{"compound": "NiCoTiSi6", "space_group": "#156", "method": "r2SCAN meta-GGA", "remark": "doubtful: the average over energy may be far from the value at the Fermi level itself, and can even change the other way", "density of states within about 0.2 eV of the Fermi energy [states/eV per atom]": 0.225}
{"compound": "SnMo3Te8", "system": "2D sheet", "method": "DFT-LDA", "density of states within about 0.2 eV of the Fermi energy [states/eV per atom]": 0.454}
{"compound": "Ni6PtMn", "space_group": "#123", "method": "PW91", "density of states within about 0.2 eV of the Fermi energy [states/eV per atom]": 1.532, "spin polarisation near the Fermi level [%]": -28.98, "max. atomic spin moment ms [μB]": 2.977}
{"compound": "FeMnBi2O6", "space_group": "#123", "system": "under an applied pressure of 16 GPa", "method": "PW91", "density of states within about 0.2 eV of the Fermi energy [states/eV per atom]": 0.336, "spin polarisation near the Fermi level [%]": -43.31, "max. atomic spin moment ms [μB]": 3.085}